Ga3PdMg2 in P6_3/mmc | r²SCAN | colour CIELAB (L*): 87 | colour CIELAB (a*): 0.00 | colour CIELAB (b*): 1 | colour CIELAB (C*): 1
Al5Ag7Ca in Imm2 | r²SCAN | colour CIELAB (L*): 86 | colour CIELAB (a*): -1 | colour CIELAB (b*): 0.00 | colour CIELAB (C*): 1
Hf4N3S in P6_3/mmc | r²SCAN | colour CIELAB (L*): 88 | colour CIELAB (a*): -3 | colour CIELAB (b*): -1 | colour CIELAB (C*): 3
NiZrMg in Cmcm | r²SCAN | colour CIELAB (L*): 79 | colour CIELAB (a*): 3 | colour CIELAB (b*): 5 | colour CIELAB (C*): 6
IrRu5Tc2 in Amm2 | r²SCAN | colour CIELAB (L*): 86 | colour CIELAB (a*): -2 | colour CIELAB (b*): -3 | colour CIELAB (C*): 3
AgPt2Hf in I4/mmm | r²SCAN | colour CIELAB (L*): 77 | colour CIELAB (a*): 0.00 | colour CIELAB (b*): -2 | colour CIELAB (C*): 2
Rh6SrGe3Si in P-6m2 | r²SCAN | colour CIELAB (L*): 78 | colour CIELAB (a*): 0.00 | colour CIELAB (b*): 5 | colour CIELAB (C*): 5
CoNi6Zn in P4/mmm | r²SCAN | colour CIELAB (L*): 86 | colour CIELAB (a*): -1 | colour CIELAB (b*): 3 | colour CIELAB (C*): 3
Ni3Te2 in R32 | r²SCAN | colour CIELAB (L*): 81 | colour CIELAB (a*): -1 | colour CIELAB (b*): 7 | colour CIELAB (C*): 7
Y8SiSe3S3 in R-3m | r²SCAN | colour CIELAB (L*): 66 | colour CIELAB (a*): 3 | colour CIELAB (b*): 13 | colour CIELAB (C*): 13
Sn4AlNi3La2 in P-4m2 | r²SCAN | colour CIELAB (L*): 74 | colour CIELAB (a*): 1 | colour CIELAB (b*): 1 | colour CIELAB (C*): 1
Cu3BaSi in P4/nmm | r²SCAN | colour CIELAB (L*): 77 | colour CIELAB (a*): 0.00 | colour CIELAB (b*): 7 | colour CIELAB (C*): 7